First-principles data

| formula | system | method | remark | shortest adsorbate–surface W–N distance [Å] | shortest hydrogen bond donated by surface N-H groups, H···Cl distance [Å] | largest Δd(W-Cl) on adsorption [Å] |
|---|---|---|---|---|---|---|
| WCl5 adsorbed on GaN(0001), with NH2 on three in four of the top Ga atoms and NH3 on the rest | coverage 0.95 per nm², intact | r2SCAN+rVV10 | the slab has an unscreened polarization field; a bond of the surface opens | 1.99 | 2.06 | 0.165 |